Calculated properties

Sc6MgIn [P4/mmm]
functional: DFT (r2SCAN)
optical reflectivity R at 450 nm: 40 %
optical reflectivity R at 550 nm: 49 %
optical reflectivity R at 633 nm: 58 %
optical reflectivity R at 650 nm: 58 %